interstitial H at the Σ9 (221)[1-10] symmetric tilt grain boundary in CsCl-type NiAl, most stable interstitial site, one solute atom per 0.74 nm²; r2SCAN meta-GGA (remark: not checked against measurements); segregation energy relative to an interstitial site in bulk NiAl (negative = favourable) -0.57 eV